First-principles data

## one substitutional tin atom on the titanium sublattice 2.8 Å beneath the Si/Ti-terminated (131) facet of TiSi₂ in the C54 structure, axes a < b < c
rev-vdW-DF2 results
signed vertical distance of Sn above the clean slab's top atoms: -2.73 Å
shift of Sn from its lattice site: 0.12 Å
distance from the tin atom to its nearest silicon neighbor: 2.72 Å
distance from the tin atom to its nearest titanium neighbor: 3.00 Å
QTAIM charge of Sn: 0.15 e
maximum host-atom displacement: 0.76 Å